- bare Cu(111), reaction C4H10O3P* + H2 → BuPO3H2 + H* at a full inhibitor layer of butylphosphonic acid (bound by BuPO3H2 → PC4H10O3* + ½ H2; 5.4 per nm²), 1.48 nm² cell, gas at 10 Pa: transition-state theory on optB88-vdW//r2SCAN+rVV10 (remark: r2SCAN+rVV10 missed its lab check on layers' densities and losses; the saddle may be that of another motion; the top comes before the co-reactant splits) lg(k_rev/s⁻¹), T = 250 °C 2.1, log10 of the reaction probability at 250 °C -12.7
- Ru(0001) slab carrying a complete H adlayer in the fcc hollows, reaction MoCl5 → MoCl4* + Cl*, 1.01 nm² cell, gas at 10 Pa: transition-state theory on rev-vdW-DF2//r2SCAN+rVV10 (remark: this method missed its lab check on sticking probabilities; another reaction may be faster) lg(k_rev/s⁻¹), T = 250 °C 7.4
- bare TiN(100) surface, reaction Mo(NtBu)2(NMe2)2 → Mo(NtBu)2(NMe2)* + NMe2* (Mo(NtBu)2(NMe2)2 = bis(tert-butylimido)bis(dimethylamido)molybdenum) at a full inhibitor layer of 3-hexyne (bound by hexyne → C6H9* + ½ H2; 2.8 per nm²), 1.78 nm² cell, gas at 10 Pa: transition-state theory on rev-vdW-DF2//r2SCAN+rVV10 (remark: not checked against measurements; a product has no bond to the surface, and might desorb; an unconfirmed saddle; its electronic state is in doubt; other bonds change too; the inhibitors move aside, over an unknown barrier; with estimated vibrations) lg(k_rev/s⁻¹), T = 250 °C 0.7
- pristine W(110), reaction SiH(NMe2)3 → Si(NMe2)3* + H* (SiH(NMe2)3 = tris(dimethylamino)silane) at a full inhibitor layer of aniline (bound by aniline → C6H6N* + ½ H2; 2.0 per nm²), 1.48 nm² cell, gas at 10 Pa: transition-state theory on rev-vdW-DF2//r2SCAN+rVV10 (remark: not checked against measurements; with estimated vibrations) lg(k_rev/s⁻¹), T = 250 °C 8.4, log10 of the reaction probability at 250 °C -6.7
- amorphous Al2O3 surface with an OH density of 7.2 nm⁻², reaction O-H* + AsH3 → O-AsH2* + H2, 1.11 nm² cell, gas at 10 Pa: transition-state theory on r2SCAN+rVV10 (remark: this method missed its lab check on sticking probabilities; a lower path may exist; a product has no bond to the surface, and might desorb; includes a surface proton's move; one patch of a glass that a learned potential made; the slab has a lower form) lg(k_rev/s⁻¹), T = 250 °C -0.1
- a-Si2N2O (NH2: 1.7 nm⁻², OH: 3.4 nm⁻², NH: 3.4 nm⁻²), reaction N-H* + BCl3 → N-BCl2* + HCl, 1.18 nm² cell, gas at 10 Pa: transition-state theory on HSE06-D3(BJ)//r2SCAN+rVV10 (remark: r2SCAN+rVV10 missed its lab check on sticking probabilities; its edge-sharing tetrahedra may be unusually reactive; one patch of a glass that a learned potential made; the adsorbed by-product has given its proton to another atom; the slab has a lower form; with estimated vibrations) lg(k_rev/s⁻¹), T = 250 °C 10.5
- amorphous SiO2 surface with an OH density of 4.1 nm⁻², reaction O-H* + HfCp(NMe2)3 → O-Hf(C5H5)(NMe2)2* + HNMe2 (HfCp(NMe2)3 = (cyclopentadienyl)tris(dimethylamido)hafnium) at a full inhibitor layer of butyl(dimethylamino)dimethylsilane (bound by SiMe2(nBu)(NMe2) + H* → SiC6H15* + C2H7N; 2.1 per nm²), 1.45 nm² cell, gas at 10 Pa: transition-state theory on ωB97M-V//r2SCAN+rVV10 (remark: not checked against measurements; a spectator ligand has slipped on or left its metal; an unconfirmed saddle; one patch of a glass that a learned potential made; the slab has a lower form; with estimated vibrations) lg(k_rev/s⁻¹), T = 250 °C 10.7
- pristine Mo(110), reaction MoO2Cl2 → MoOCl2* + O* at a full inhibitor layer of butylamine (bound by BuNH2 → C4H10N* + ½ H2; 5.9 per nm²), less one molecule per cell,, 1.54 nm² cell, gas at 10 Pa: transition-state theory on r2SCAN+rVV10 (remark: not checked against measurements; from a constrained structure, not a true saddle; other bonds change too; the top may be a constrained point on the way into the layer; with estimated vibrations) lg(k_rev/s⁻¹), T = 400 °C -14.5
- amorphous Si3N4, surface groups: 4.3 NH2/nm² + 4.3 NH/nm², reaction N-H* + Ru(tmm)(CO)3 → N-Ru(CO)3(tmm·H)* (Ru(tmm)(CO)3 = tricarbonyl(trimethylenemethane)ruthenium) at a full inhibitor layer of butylamine (bound by BuNH2 → C4H11N*; 1.7 per nm²), 1.16 nm² cell, gas at 10 Pa: transition-state theory on rev-vdW-DF2//r2SCAN+rVV10 (remark: not checked against measurements; a higher saddle may lie on the way; an unconfirmed saddle; its edge-sharing tetrahedra may be unusually reactive; one patch of a glass that a learned potential made; other bonds change too; the slab has a lower form; with estimated vibrations) lg(k_rev/s⁻¹), T = 250 °C -0.6
- amorphous HfO2 with 6.7 OH per nm², reaction O-H* + Hf(OtBu)4 → O-Hf(OtBu)3* + tBuOH (Hf(OtBu)4 = tetrakis(tert-butoxo)hafnium) at a full inhibitor layer of bis(dimethylamino)dimethylsilane (bound by SiMe2(NMe2)2 + H* → SiC4H12N* + C2H7N; 1.7 per nm²), less one molecule per cell,, 1.19 nm² cell, gas at 10 Pa: transition-state theory on r2SCAN+rVV10 (remark: not checked against measurements; one patch of a glass that a learned potential made; with estimated vibrations) lg(k_rev/s⁻¹), T = 250 °C 10.3, log10 of the reaction probability at 250 °C -1.1
- Si(100)-(2×1) with Cl-Si-Si-Cl surface dimers (one Cl per dimer atom), reaction Cl* + SiMe3(NMe2) → NMe2* + SiMe3Cl (SiMe3(NMe2) = (dimethylamino)trimethylsilane), 1.18 nm² cell, gas at 10 Pa: transition-state theory on ωB97M-V//r2SCAN+rVV10 (remark: r2SCAN+rVV10 missed its lab check on sticking probabilities; a higher saddle may lie on the way) lg(k_rev/s⁻¹), T = 250 °C -7.4
- Cu2O(100) with 5.6 bridging OH/nm² (model of native copper oxide), reaction [C2H5O]* + Hf(NMe2)4 → NMe2* + [C2H5O]Hf(NMe2)3 (Hf(NMe2)4 = tetrakis(dimethylamido)hafnium) at a full inhibitor layer of ethanol (bound by EtOH + OH* → C2H5O* + H2O; 5.6 per nm²), 1.43 nm² cell, gas at 10 Pa: transition-state theory on r2SCAN+rVV10 (remark: not checked against measurements; a higher saddle may lie on the way; from a constrained structure, not a true saddle; in the adsorbed product the ligand only bridges to the surface; with estimated vibrations) lg(k_rev/s⁻¹), T = 250 °C 8.9
- native-oxide model for ruthenium consisting of a disordered RuO2 layer on Ru(0001) with 3.8 OH per square nanometre, reaction O-H* + Hf(NMe2)4 → O-Hf(NMe2)3* + HNMe2 (Hf(NMe2)4 = tetrakis(dimethylamido)hafnium), 1.57 nm² cell, gas at 10 Pa: transition-state theory on r2SCAN+rVV10 (remark: this method missed its lab check on sticking probabilities; one patch of a glass that a learned potential made) lg(k_rev/s⁻¹), T = 250 °C 10.3, log10 of the reaction probability at 250 °C 0.0